DFT results

Crystal & Space group & System & Theory & Result & measured \\
\hline
monoclinic LiLu$_2$CuSe$_4$ & P2$_1$/c & - & r2SCAN & shear modulus 29 GPa; E-modulus 75 GPa & - \\
triclinic As$_9$S$_7$ & P1 & - & r²SCAN+rVV10 & formation energy -0.1 eV/atom & - \\
monoclinic La(SeO$_3$)F & P2$_1$/c & - & HSE06 & calculated energy gap 5.4 eV & - \\
monoclinic Zn$_5$Ni$_{24}$FeO$_{30}$ & C2/m & - & r²SCAN+U & largest local moment 3.41 Bohr magnetons; magnetisation μ$_{0M}$ 0.08 T; ferromagnetic stabilization energy relative to the lowest competing magnetic order -84 meV per magnetic atom & - \\
monoclinic Y$_5$Ag$_2$ & C2/c & - & r2SCAN & magnetic moment 0.0 μB per atom & - \\
monoclinic SrSi (strontium monosilicide) & P2$_1$/c & - & r2SCAN & calculated density 3.49 g/cc; decomposition energy (negative if stable) 77 meV atom⁻¹; cohesive energy 3.70 eV/atom & SrSi (CrB type (CaSi isotype), Cmcm): density 3.39 g/cm³ (single crystal) \\
rhombohedral Li$_3$CuF$_6$ & R$\bar{3}$ & - & a learned potential, on slabs that it relaxed and DFT didn't & ⟨γ⟩_Wulff (MLIP-relaxed slabs, not DFT-relaxed) 0.47 J/m^2; fractional contribution of the dominant facet family to the Wulff surface area, using MLFF-relaxed rather than DFT-relaxed slabs 49 %; equilibrium crystal shape (ECS) flatness (slabs relaxed by ML potential, not DFT) 1; elongation of the equilibrium crystal shape from slabs relaxed with a machine-learned potential rather than DFT 1.13; Wulff shape sphericity (MLIP-relaxed slabs, no DFT relaxation) 0.92 & - \\
orthorhombic InI (indium(I) iodide) & Cmcm & hydrogen in an interstitial position (H$_\text{i}$) & the study of a defect (r²SCAN, against HSE06's band edges, with one trapped carrier's self-interaction removed) & mid-gap defect formation energy in the most favourable chemical-potential limit 1.64 eV & - \\